DFT results

When the (010) surface of Mg2ZnS3 (space group Cc) is calculated with r²SCAN+rVV10, the surface formation energy is 0.71 J/m^2. When Fe7Ni2 (space group P-3m1, trigonal) is calculated with a learned potential, in random cells that it relaxed and DFT didn't, the ordering energy from a machine-learning potential, with cells relaxed by the potential rather than by DFT is -10 meV/atom. We ran r²SCAN+rVV10 on the (11-20) surface of Zn2TeSe (space group R3m) and found that its surface formation energy is 0.43 J/m^2. We ran G0W0@r²SCAN on ZrAl4C4 (space group P-3m1, trigonal) and found that its inelastic lifetime τ of 2 eV electrons in the G0W0 approximation is 9.3 fs, its λ_IMFP of electrons at an energy of 2 eV (G0W0) is 6.5 nm, its λ_IMFP of electrons at an energy of 5 eV (G0W0) is 2.3 nm, its hot-hole lifetime at 2 eV (G0W0) is 5.8 fs and its inelastic scattering length of holes at 2 eV in the G0W0 approximation is 2.5 nm.